First-principles data

## tetragonal CuGa2Zr [P4/nmm]
hybrid DFT (HSE06) results
formation energy: -0.38 eV per atom

## SrPb5S6 [C2/m], at 1.5 GPa
DFT (r2SCAN) results
volume: 26.2 Å³ per atom

## Ir4Mg3In5 [P-43m]
DFT (r2SCAN) results
formation energy: -0.28 eV per atom

## cubic LiPPd [F-43m]
DFT (PBEsol) results
elastic constant C44: 32.36 GPa
Drude plasma energy (mean over directions): 7.237 eV
resistivity times mean free path, ρλ (mean over directions): 7.235 10⁻¹⁶ Ω m²
Poisson's ratio (Hill average): 0.361
longitudinal speed of sound in a polycrystal: 5.153 km/s
transverse speed of sound in a polycrystal: 2.404 km/s